formula; case; functional; length of the newly formed Ge-F bond in the product [Å]
Ge(100)-(2×1):H,SH in which every dimer carries one SH and one H and every SH sits on the same side of the row; etch step (*Ge)2(*GeH)Ge(SH) + HF(g) + H2O(g) → (*Ge)2(*GeH)GeF + H2O(g) + H2S(g) (HF replacing SH, with H2O as the proton's relay), at the site Ge, initially S at 2.26 Å and Ge at 2.45, 2.46, 2.50 Å, surface cell of 1.28 nm²; r2SCAN+rVV10; 1.76